| crystal | theory | largest atomic moment [μB] | magnetisation [T] | size of the spin polarisation at Fermi level [%] | lead of parallel spins over the best other order [meV per magnetic atom] |
|---|---|---|---|---|---|
| boron sillenite (Bi12BO20) | r²SCAN+rVV10 | 0.14 | 0.02 | 99 | 10 |